Calculated properties

(11-20) HgScRbBr6 surface (P312), 10.6 Å thick film
functional: HSEsol
remark: doubtful: it includes the strain energy of another functional's geometry
surface energy: 0.11 J/m2

(11-20) Ti surface (R-3m), 4.3 Å thick film
functional: LDA
remark: doubtful: it includes the strain energy of another functional's geometry
surface energy: 2.16 J/m2
measured: Ti (P63/mmc): mean surface energy = 1.7 J/m²